Hf3Zr4TaC4N4 (P6_3/mmc, No. 194), H_i | r²SCAN | binding energy (BE) of one additional H atom -0.12 eV | partial atomic volume of a single added H atom 2.7 Å³ | change in the cell's net magnetic moment due to a single hydrogen interstitial 0.00 μ_B
Al2Si2O7 (C2/c, No. 15), H_i | r²SCAN | binding energy (BE) of one additional H atom -2.70 eV | partial atomic volume of a single added H atom 4.9 Å³ | change in the cell's net magnetic moment due to a single hydrogen interstitial 1 μ_B
Dy3Ni6Al2 (Im-3m, No. 229), H_i | r²SCAN (remark: 4f moments left out) | binding energy (BE) of one additional H atom 1.06 eV | partial atomic volume of a single added H atom -2.5 Å³ | change in the cell's net magnetic moment due to a single hydrogen interstitial 0.00 μ_B
ScVC (C2/m, No. 12), H_i | r²SCAN | binding energy (BE) of one additional H atom 1.04 eV | partial atomic volume of a single added H atom 1.5 Å³ | change in the cell's net magnetic moment due to a single hydrogen interstitial 0.00 μ_B
LuScPd (I4_1/amd, No. 141), H_i | BEEF-vdW | binding energy (BE) of one additional H atom 0.61 eV | partial atomic volume of a single added H atom 0.2 Å³ | change in the cell's net magnetic moment due to a single hydrogen interstitial 0.00 μ_B
Co12Zn3InN3 (Amm2, No. 38), H_i | r²SCAN | binding energy (BE) of one additional H atom 0.19 eV | partial atomic volume of a single added H atom 1.3 Å³ | change in the cell's net magnetic moment due to a single hydrogen interstitial -0.74 μ_B | loss of net moment upon insertion of a single hydrogen atom 0.74 μ_B
c-zirconium(IV) nitride, H_i | r²SCAN (remark: may include the filling of a band) | binding energy (BE) of one additional H atom -1.66 eV
Fe7Co4Ga (P-1, No. 2), H_i | r²SCAN | binding energy (BE) of one additional H atom -0.44 eV | partial atomic volume of a single added H atom 3.1 Å³ | change in the cell's net magnetic moment due to a single hydrogen interstitial -0.02 μ_B | loss of net moment upon insertion of a single hydrogen atom 0.02 μ_B